With r2SCAN, we obtain for ordered Mg7Ga0.5Al0.5 (Amm2) an interband ε2 (3 eV) of 3.1 and an interband ε2 (5 eV) of 0.59.
With r2SCAN, we obtain for AuCaSrBa2 (P4/mmm) an interband ε2 (3 eV) of 2.4 and an interband ε2 (5 eV) of 2.5.
With r2SCAN, we obtain for SnAu2Ag5 (Pbam) an interband ε2 (3 eV) of 4.2 and an interband ε2 (5 eV) of 4.2.
With r2SCAN, we obtain for Rh4ScSr2As3 (P-4m2) an interband ε2 (0.5 eV) of 45, an interband ε2 (0.75 eV) of 47, an interband ε2 (1 eV) of 30, an interband ε2 (1.25 eV) of 17, an interband ε2 (1.5 eV) of 13 and an interband ε2 (2 eV) of 12.